DFT results

NaAg3Ti2Se6 (Cm) was studied in G0W0@r2SCAN, where its lifetime of electrons 15 eV above the conduction bottom by G0W0 equals 0.47 fs.

Within G0W0@r2SCAN, Ag2TiS3 (P31m, #157) is found to have a lifetime of electrons 15 eV above the conduction bottom by G0W0 of 0.46 fs.